r²SCAN run on NTa2 [#162], chromium substitutional on tantalum finished: q_Bader(Cr) = 0.73 e, Cr site moment, m(Cr) = 2.48 μB, relaxation volume ΔV_rel = -3.1 Å3, d_min(Cr-N) = 2.07 Å
r²SCAN run on Ti2CN [I41/amd], Cr migration by the vacancy mechanism, an ordered alloy, on Ti's site, paired with a vacancy of Ti finished: q_Bader(Cr) at the transition state = 1.35 e, m_Cr at the TS = 1.81 μB, transition-state relaxation volume = 2.9 Å3, d_min(Cr-N) at the TS = 2.01 Å, d_min(Cr-C) at the TS = 2.01 Å, d_min(Cr-Ti) at the TS = 2.47 Å
r²SCAN run on AlIr [#221], Cr substituting for Al at the (110) antiphase boundary, with a shift of 1/2[1-11], after sliding sideways from the ideal structure finished: Bader charge of Cr at the site nearest the fault plane = 1.02 e, nearest-neighbor distance of Cr on the site nearest the fault plane = 2.539 Å, Bader charge of Cr far from the fault = 1.03 e, distance between Cr and its closest neighboring atom, far from the fault = 2.613 Å, relaxation volume at a bulk-like site far from the fault plane = 1.1 Å3
r²SCAN run on AlCTi2 [#194], migration of the chromium interstitial finished: q_Bader(Cr) at the transition state = -1.42 e, m_Cr at the TS = 3.30 μB, transition-state relaxation volume = 13.1 Å3, d_min(Cr-Al) at the TS = 2.35 Å, d_min(Cr-Ti) at the TS = 2.82 Å
r²SCAN run on CMo [#187], migration of the chromium interstitial finished: Bader charge of Cr in the lowest-energy configuration = 0.40 e, magnetic moment of Cr in the lowest-energy state = 0 μB, relaxation volume in the lowest-energy state = 13.2 Å3, d_min(Cr-C) in the lowest-energy configuration = 2.14 Å, d_min(Cr-Mo) in the lowest-energy configuration = 2.25 Å